Computed values

Calculations on TlBiNiMnO6 in Pc (transition: Curie) with HSE06 fit to orders, Monte Carlo yield a Curie point from an HSE06 fit to magnetic orderings of 138 K.